Calculated properties

Within HSE06, MnCo2AuN (space group P4/mmm, no. 123) is found to have a theoretical band gap of 0.00 eV.
SrRhGa3 (space group I4mm, no. 107) was studied in SevenNet-l3i5 (machine-learned potential), where its shear modulus (Hill average) equals 14.41 GPa, its Young's modulus (Hill average) equals 40.16 GPa, its elastic constant C11 equals 80.82 GPa, its elastic constant C12 equals 39.59 GPa, its elastic constant C13 equals 64.61 GPa and its elastic constant C33 equals 99.97 GPa.
Within BEEF-vdW, ordered SnS1.5Te0.5 (space group P3m1, no. 156) is found to have a volume of 28.0 Å³ per atom.
Cd2SrBr6 (space group P-62m) was studied in r2SCAN, where its lowest optical phonon at the zone centre (negative if imaginary) equals -87.79 cm⁻¹, its mean electronic relative permittivity equals 4.563 and its long-wavelength refractive index (mean over directions) equals 2.136.